Computed values

At the r²SCAN level, La2Cu2AlInGa4 in Pmm2 (+0.75% biaxial strain in the (100) plane) shows a density of states within about 0.2 eV of the Fermi level of 0.269 states/eV per atom, an energy relative to the unstrained cell of 1.179 meV/atom and a mean in-plane stress, positive in tension of 1.286 GPa. At the LAK level, hexagonal RuN3O3Br in P6_3mc (remark: doubtful) shows a hole mass (harmonic mean over directions) of 2.309 m_e.